DD-PBE0 on HSE06 geometries predicts that Mn$_{Ga}$ in GaInO$_4$Zn (P2/m) (Ga and Zn ordered in rows, charge -1, spin 5/2, about Cs symmetry, nucleus: Mn with 5 O at 2.06 to 2.27 Å, part of the defect and with the most spin) (remark: not checked against measurements; rough, as it's sensitive to the k-mesh; the sign means little, as η is near 1) has a manganese-55 quadrupolar coupling constant of -12.5 MHz.
hybrid DFT (HSE06) gives an O$_{N}$-Mn$_{Ga}$ pair in GaN (charge 0, spin 5/2, about Cs symmetry, nucleus: Mn with 3 N at 2.05 Å and 1 O at 2.16 Å, part of the defect and with the most spin) (remark: not checked against measurements) a manganese-55 quadrupolar coupling constant of 55.2 MHz and a η$_{EFG}$ of 0.05.
r2SCAN on HSE06 geometries gives Mn$_{Ti}$ in anatase O$_2$Ti (I4$_1$/amd) (charge -2, spin 5/2, about D2d symmetry, nucleus: Mn with 6 O at 2.05 to 2.19 Å, part of the defect and with the most spin) (remark: not checked against measurements) a manganese-55 quadrupolar coupling constant of 14.4 MHz.
DD-PBE0 on HSE06 geometries predicts that Mn$_{Ge}$ in argutite (GeO$_2$) (charge -1, spin 2, about D2h symmetry, nucleus: Mn with 6 O at 1.92 to 2.04 Å, part of the defect and with the most spin) (remark: not checked against measurements) has a manganese-55 quadrupolar coupling constant of -83.4 MHz.
hybrid DFT (HSE06) predicts that Mn on Hf's site in HfZrO4 (Pc) (polar orthorhombic phase, Hf and Zr in alternate (001) planes, charge -2, spin 5/2, about C1 symmetry, nucleus: Mn with 6 O at 2.09 to 2.34 Å, part of the defect and with the most spin) (remark: not checked against measurements; the sign means little, as η is near 1) has a manganese-55 quadrupolar coupling constant of -24.3 MHz and a η$_{EFG}$ of 0.95.